## EuGe2-type calcium disilicide in P-3m1
DFT (PBEsol) results
electronic DOS in a window of about ±0.2 eV centered on the Fermi energy: 0.199 states/eV per atom
mean Fermi velocity ⟨vF⟩: 6.494 10⁵ m/s
modulus of rigidity (Hill average): 33.59 GPa
E_VRH: 85.55 GPa
single-crystal elastic constant C11: 141.1 GPa
single-crystal elastic constant C12: 59.39 GPa

## scandium monogermanide in Cmcm, under +3% shear between [001] and [100]
BLYP results
electronic DOS in a window of about ±0.2 eV centered on the Fermi energy: 0.568 states/eV per atom
mean Fermi velocity ⟨vF⟩: 3.999 10⁵ m/s
strain energy Es: 4.484 meV atom⁻¹
stress in shear: 2.374 GPa

## SiGe in P63/mmc
vdW-DF-cx results
electronic DOS in a window of about ±0.2 eV centered on the Fermi energy: 0.349 states/eV per atom
mean Fermi velocity ⟨vF⟩: 11.70 10⁵ m/s
energy relative to zinc blende: 271.2 meV atom⁻¹

## Sn2Ag3Pd3 in P-6m2
DFT (PBEsol) results
electronic DOS in a window of about ±0.2 eV centered on the Fermi energy: 0.431 states/eV per atom
modulus of rigidity (Hill average): 36.05 GPa
E_VRH: 99.49 GPa
single-crystal elastic constant C11: 179.6 GPa
single-crystal elastic constant C12: 113.8 GPa
single-crystal elastic constant C13: 110.8 GPa

## Sr2Si3Al5 in P-4m2
r2SCAN+rVV10 results
remark: doubtful
electronic DOS in a window of about ±0.2 eV centered on the Fermi energy: 0.369 states/eV per atom

## PtAuTiMg in F-43m
DFT-LDA results
electronic DOS in a window of about ±0.2 eV centered on the Fermi energy: 0.768 states/eV per atom
mean Fermi velocity ⟨vF⟩: 4.051 10⁵ m/s

## AlHfSc in P4/nmm, constrained to the ScHfSn lattice
DFT-LDA results
electronic DOS in a window of about ±0.2 eV centered on the Fermi energy: 0.989 states/eV per atom

## ZnReNb2 in P4/mmm
HSEsol results
electronic DOS in a window of about ±0.2 eV centered on the Fermi energy: 0.536 states/eV per atom
mean Fermi velocity ⟨vF⟩: 4.336 10⁵ m/s
modulus of rigidity (Hill average): 76.89 GPa
E_VRH: 205.7 GPa
single-crystal elastic constant C11: 338.3 GPa
single-crystal elastic constant C12: 162.4 GPa